Computed values

bare MgO(100), C atom (bonded to O and 2 C) of intact adsorbed hexafluoroacetylacetone (enol), coverage 0.71 per nm²; HSE06 ΔSCF on r2SCAN+rVV10 geometries (remark: its lab check passed, but had no case like this; at best metastable, as a reacted form is lower; a bond of the surface opens; less sure, as electrons probably drifted into a level that the hole pulls down); BE(C 1s) relative to E_vac of the surface prior to adsorption (single-line experimental calibration): 291.46 eV